FeNa2O3 (space group C2/m) by r²SCAN → heat of formation -1.65 eV per atom